{"compound": "RbCoNbS3", "space_group": "P21/m", "method": "DFT (r2SCAN)", "net spin moment [μB per atom]": 0.00}
{"compound": "MgScGaCl6", "space_group": "P-31c", "method": "r²SCAN+rVV10", "Ga-site field-gradient asymmetry parameter": 0.00, "unsigned quadrupole coupling constant (QCC) of Ga [MHz]": 1.91, "highest-frequency Ga NQR line [MHz]": 0.954, "electric field gradient (EFG) Vzz at chlorine nuclei [×10²¹ V/m²]": -5.70, "Cl-site field-gradient asymmetry parameter": 0.33, "unsigned quadrupole coupling constant (QCC) of Cl [MHz]": 11.3}
{"compound": "Y₄Pd₂Ga₅", "space_group": "P2/m", "method": "DFT (r2SCAN)", "B0 [GPa]": 78}
{"compound": "GdWN₃", "space_group": "P2₁/m", "method": "DFT (r2SCAN)", "elastic stiffness constant C44 [GPa]": 84.6, "elastic stiffness constant C55 [GPa]": 42.0, "elastic stiffness constant C66 [GPa]": 67.2, "elastic stiffness constant C15 [GPa]": 17.9, "elastic stiffness constant C25 [GPa]": -2.0, "elastic stiffness constant C35 [GPa]": -5.9}